Crystal	Space group	System	Method	Result
CdGeP0.5As1.5	I-42d	random substitutional alloy	hybrid DFT (HSE06)	theoretical band gap 0.81 eV
hexagonal PdCrP(10-10) surface	P-62m	Cr-terminated, with P beneath	DFT (r2SCAN)	work function 4.37 eV
A15 RhNb3(111) surface	-	terminated by 3 Nb, with Rh beneath	DFT (r2SCAN)	work function 3.72 eV
triclinic ordered GeSe0.875S0.125	P-1	neutral vacancy on the germanium sublattice, Wyckoff position 2i (0.09, 0.22, 0.12), Ge-rich limit	r2SCAN+rVV10	unrelaxed formation energy 1.66 eV; change of net moment 0.0 μB